Within scalar-relativistic Hartree-Fock, a pair of neutral Be and La atoms in vacuum (pair energy minus the sum of the isolated-atom energies, lowest state found) (remark: not checked against measurements) is found to have a pair potential V(r) at r = 0.9 Å of 83.59 eV, a pair potential V(r) at r = 1 Å of 57.43 eV, a pair potential V(r) at r = 1.1 Å of 39.36 eV, a pair potential V(r) at r = 1.2 Å of 26.87 eV, a pair potential V(r) at r = 1.3 Å of 18.42 eV and a pair potential V(r) at r = 1.4 Å of 12.82 eV.

CH3CH2CH adsorbed on Al-terminated θ-CuAl2(001) was studied in r2SCAN+rVV10//rev-vdW-DF2 (remark: the same calculation in rev-vdW-DF2 missed its lab check), where its formation energy with CH4(g) and H2(g) as reference states equals 1.66 eV.

the gas-phase reaction Al(CH3CH(CH2)CH3)2(iPr-amd) → AlH(CH3CH(CH2)CH3)(iPr-amd) + CH3C(CH2)CH3 (iPr-amd: N,N'-diisopropylacetamidinate) was studied in rev-vdW-DF2//PBE0-D3(BJ) (remark: the same calculation in ωB97M-V missed its lab check), where its Δ_rH(298 K) equals 95.1 kJ mol⁻¹.

dissociation of adsorbed SiHI into adsorbed SiH and an adsorbed I atom on Si-terminated MnP-type RhSi(011) (axes b < a < c) was studied in harmonic transition-state theory on optB88-vdW//rev-vdW-DF2 (remark: the same calculation in rev-vdW-DF2 missed its lab check on barriers), where its log10 k_f(200 °C) in s⁻¹ equals 9.8, its log10 k_f(300 °C) in s⁻¹ equals 10.4, its log10 k_f(400 °C) in s⁻¹ equals 10.7 and its log10 of the reverse rate constant in s⁻¹ at 300 °C, per site at unit coverages equals 10.6.

the gas-phase dissociative ionization e⁻ + InMe2(NHtBu) → InMe(NHtBu) + CH3⁺ + 2 e⁻ was studied in PBE0-D3(BJ)//ωB97X-D3(BJ) (remark: not checked against measurements), where its thermodynamic threshold (T = 0 K) equals 12.62 eV.

gaseous Si(NHtBu) (name: (tert-butylamido)silicon) was studied in CCSD(T)//ωB97X-D3(BJ) (remark: not checked against measurements), where its vertical ionisation energy (VIE) equals 6.39 eV and its adiabatic ionisation energy equals 6.28 eV.

Within HSE06+rVV10 on r2SCAN+rVV10 geometries, one Pt atom on free-standing pristine monolayer 1H-MoTe2 (where it lands, in a periodic sheet of 63 atoms) is found to have a HOMO energy relative to the vacuum level on the atom's side of -5.28 eV and an ε_LUMO relative to E_vac on the atom's side of -3.75 eV.

the gas-phase reaction Rh(C2H4)2Cp → Rh(C2H4)Cp + C2H4 was studied in a collision-limit estimate on ωB97M(2)//PBE0-D3(BJ) with Lindemann falloff (remark: not checked against measurements), where its lg(k_upper / s⁻¹) at 300 °C, 100 Pa of N2 equals 1.7.

Within ωB97M-V//r2SCAN+rVV10, MeOH adsorbed on hydroxylated anatase TiO2(001), with 4.7 terminal OH per nm² (associative (non-dissociative) adsorption at 0.78 nm⁻²) (remark: not checked against measurements; the real surface's reconstruction is left out) is found to have an adsorption energy (negative if bound) of -0.74 eV.

wz-Al0.75Sc0.25N with a cation-site La concentration of 8.33% (0 GPa, Al32Sc12La4N48 quasirandom supercell, single configuration) was studied in r2SCAN, where its c-axis longitudinal acoustic velocity with piezoelectric stiffening equals 8.45 km/s.

Within HSE06 ΔSCF on r2SCAN+rVV10 geometries, a Mg atom (bonded to 10 C, and to O of the surface) of intact adsorbed MgCp2 on OH- and H-passivated Si(100)-2×1 (one of each per dimer, OH lining one side of the row and H the other) (adsorbate coverage of 0.85 per nm²) (remark: not checked against measurements) is found to have a core-level Mg 2p3/2 binding-energy shift (relative to Mg bonded to 10 C in gaseous MgCp2) of -1.24 eV.

gamma''-Ni3Nb (space group I4/mmm, tetragonal) (after r2SCAN structural relaxation) was studied in r2SCAN with spin–orbit coupling, where its ballistic-limit conductance per cross-sectional area, current crossing the (001) plane equals 0.471 ×10¹⁵ S/m², its ballistic-limit conductance per cross-sectional area, current crossing the (100) plane equals 0.573 ×10¹⁵ S/m², its ballistic-limit conductance per cross-sectional area, current crossing the (110) plane equals 0.629 ×10¹⁵ S/m², its ballistic-limit conductance per cross-sectional area, current crossing the (101) plane equals 0.556 ×10¹⁵ S/m² and its ballistic-limit conductance per cross-sectional area, current crossing the (111) plane equals 0.610 ×10¹⁵ S/m².